Computed values

a free-standing (110) film of 6 cation layers cut from tetragonal (P42/nmc) ZrO2, indexed on a 3.6 × 3.6 × 5.2 Å cell, at +1.5% biaxial strain, bare, held to its symmetry; r2SCAN+rVV10 (remark: not checked against measurements; keeps its phase only while its symmetry is held); mean bond length of O bound to 2 cations (at the surface): 2.06 Å; mean Bader charge of O bound to 2 cations (at the surface): -1.27 e; mean bond length of O bound to 4 cations (at the surface): 2.27 Å; mean Bader charge of O bound to 4 cations (at the surface): -1.35 e
bare amorphous InGaZnO4, reaction NH3 → NH2* + H* (dissociative adsorption), 1.16 nm² cell; rev-vdW-DF2//r2SCAN+rVV10 (remark: r2SCAN+rVV10 missed its lab check on barriers; one patch of a glass that a learned potential made); activation barrier (from the adsorbed state): 0.86 eV; transition-state energy (relative to the separated reactants): -0.65 eV; reverse barrier: 0.57 eV
interstitial C atom close to the interface between SiO₂ and 4H-SiC(112̄0), 0.9 Å into the 4H-SiC from interface 1, bonded to 1 C + 2 Si at charge +2, bonded to 1 C + 3 Si at charge -2; TASK (remark: one site in one model; a lower state of another sort isn't counted; the defect moves or rebonds away from this site; not converged with the cell's size; the same calculation in HSE06 missed its lab check); effective correlation energy U (charge -1): -0.26 eV
a single Bi adatom on Mo(110); r2SCAN+rVV10; distance to the nearest Mo atom (at the easiest hop's saddle): 2.77 Å; height above the clean surface's outermost atom (at the easiest hop's saddle): 2.34 Å; Bader charge (at the easiest hop's saddle): -0.22 e; magnitude of its Hirshfeld spin moment (at the easiest hop's saddle): 0.00 μB
bixbyite yttrium(III) oxide, Mo_Y, 8a site, CN = 6 (O), d_avg = 2.28 Å; HSE06 (remark: the carriers may be the host's own; a charge may not be stable); lowest stable charge: -1 e
bare tungsten(110), reaction HfCp(OMe)3 → C8H13HfO3* + H* (by C-H scission; HfCp(OMe)3 = (cyclopentadienyl)trimethoxohafnium) at a full inhibitor layer of acetic acid (bound by AcOH → C2H3O2* + ½ H2; 7.4 per nm²), 1.48 nm² supercell, gas pressure 10 Pa; transition-state theory on rev-vdW-DF2//r2SCAN+rVV10 (remark: not checked against measurements; assumes that the H is carried off; the inhibitors move aside, over an unknown barrier; with estimated vibrations); log10 of the net rate per site in s⁻¹, ignoring competing reactions (150 °C): -36.0; log10 of the net rate per site in s⁻¹, ignoring competing reactions (250 °C): -30.5; log10 of the net rate per site in s⁻¹, ignoring competing reactions (350 °C): -26.8
β-Si3N4(0001) with 6.0 NH2 and 6.0 NH per nm², reaction N-SiH2(NEt2)* + H → N-SiH2(NEtCHMe)* + H2 (hydrogen abstraction by a radical; following N-H* + SiH2(NEt2)2 → N-SiH2(NEt2)* + HNEt2; the grafted Si is bonded to one NH of the surface), 1.50 nm² cell; rev-vdW-DF2//r2SCAN+rVV10 (remark: not checked against measurements); adsorption energy before reaction (negative if bound): -0.16 eV; reaction energy (from the separated reactants to the separated products): -0.75 eV; reaction energy (from the separated reactants to the adsorbed products, before desorption): -0.79 eV; desorption energy of the gaseous product: 0.05 eV
gas-phase dissociative electron attachment e⁻ + SiH2(NHtBu) → SiH(NHtBu)⁻ + H; B2GP-PLYP-D3(BJ)//ωB97X-D3(BJ) (remark: not checked against measurements); thermochemical threshold energy at 0 K: 2.19 eV
α-aluminium oxide, V_Al-F_O complex, charge -2, atom: O with 3 Al at 1.76 to 1.84 Å, 2.1 Å from the defect; HSE06 ΔSCF on r2SCAN geometries (remark: such values missed their lab check); core-level O 1s binding-energy shift (relative to the perfect crystal): -1.69 eV
monoclinic HfO₂, space group P21/c, with Mg on 6.25% and Ta on 12.5% of cation sites, zero stress, one Hf₂₆Ta₄Mg₂O₆₄ special quasirandom structure (SQS); r2SCAN+rVV10 (remark: not checked against measurements); shortest edge of the pseudocubic cell: 5.064 Å; middle edge of the pseudocubic cell: 5.158 Å; longest edge of the pseudocubic cell: 5.242 Å
a-SiO₂ surface, OH coverage 4.1 nm⁻², etch step (*O)3SiF + HCl(g) → (*O)2SiClF + *OH (HCl breaking the Si-O back bond), initial bond lengths at one Si site: Si–F 1.59 Å, Si–O 1.60, 1.63, 1.63 Å, cell area 1.45 nm²; r2SCAN+rVV10 (remark: one patch of a glass that a learned potential made; one site of one small amorphous model; the reference surface relaxed to a lower form; the surface is metastable, as it has a lower form); Bader charge of the reacting Si atom at the transition state: 3.31 e; Bader charge of the reacting O atom at the transition state: -1.57 e; Bader charge of the reacting Cl atom at the transition state: -0.72 e; Bader charge of the reacting H atom at the transition state: 0.66 e
bare ruthenium(0001), reaction MoOF4 → MoF4* + O*, 1.01 nm² periodic slab model; optB88-vdW//r2SCAN+rVV10 (remark: not checked against measurements; a structure isn't fully relaxed; its electronic state is in doubt); reaction energy (from the separated reactants to the adsorbed products): -1.67 eV
lone iridium (Ir) atom on free-standing pristine graphene, lattice stretched 6% in both in-plane directions; RPBE on r2SCAN+rVV10 geometries (remark: the same calculation in r2SCAN+rVV10 missed its lab check); binding energy (at its deepest site, against the free atom, positive if bound): 1.16 eV; energy relative to the free atom (at the transition state for passing through): 1.61 eV
scandium-doped wurtzite AlN (41.7% of cation sites), (0001) film, biaxial strain ε = +1%, one quasi-random cation arrangement in an Al₂₈Sc₂₀N₄₈ cell; r2SCAN (remark: the same calculation in r2SCAN+rVV10 missed its lab check); optical permittivity perpendicular to c: 5.14; optical permittivity along c: 5.43
clean Si(001)-(2×1) under −3.0% biaxial strain, reaction C (adatom) + Si (top layer) → C (top layer) + Si (adatom) (incorporation of an adatom), 2.22 nm² simulation cell; RPBE//r2SCAN+rVV10 (remark: not checked against measurements); incorporation energy (negative if favourable): -0.65 eV
the transition state for diffusion of H into the Ru/Si-terminated CsCl-type RuSi(110) surface, 1.4 H atoms/nm², between its most stable site up to 2.15 Å deep and that 2.15 to 4.3 Å deep; rev-vdW-DF2; largest displacement of a host atom: 0.22 Å; strain energy of the host lattice: 0.47 eV